Simulation summary

compound & system & functional & remark & dipole moment change per cell upon adsorption (positive end outward = positive) [e Å] & ΔE$_{ZPE}$ of adsorption [eV] & entropy change upon adsorption within the harmonic approximation, T = 250 °C, p = 1 bar [J/(mol K)] \\
\hline
Si(100)-(2×1), with one Cl on each dimer atom & (cyclopentadienyl)tris(dimethylamido)hafnium adsorbed, 1.18 nm² cell & r²SCAN+rVV10 & an electron probably moves on adsorption & 0.13 & 0.03 & -209 \\